Computed values

Formula; Space group; Method; Result
ordered GaP0.2As0.4Sb0.4; #160; GGA-PBEsol; "elastic constant C44 33.05 GPa; Poisson's ratio (Hill average) 0.257; Vickers hardness (empirical estimate) 5.447 GPa; longitudinal speed of sound in a polycrystal 4.585 km/s; transverse speed of sound in a polycrystal 2.621 km/s; elastic Debye temperature 298.8 K"
ordered MgSi0.75Ge0.25N2; #1; GGA-PBE; "density 3.394 g/cm³; mean distance to the nearest neighbour 1.849 Å; lattice constant a 5.084 Å; lattice constant b 5.379 Å; lattice constant c 6.550 Å; mean distance from Ge to its 4 nearest neighbours 1.881 Å"